Simulation summary

crystal & symmetry & theory & result \\
\hline
Ba3Cu2O4F2 & I4/mmm & HSE06 & max. abs. magnetic moment per Cu atom (within atomic spheres) 0.65 μB \\
CoV3(PO4)6 & P1 & HSE06 & max. abs. magnetic moment per Co atom (within atomic spheres) 3.18 μB; max. abs. magnetic moment per O atom (within atomic spheres) 0.10 μB \\
Li3CuB3O7 & P-1 & HSE06 & max. abs. magnetic moment per Cu atom (within atomic spheres) 0.75 μB \\
Ga4V2O9 & P-3c1 & HSE06 & max. abs. magnetic moment per V atom (within atomic spheres) 1.53 μB \\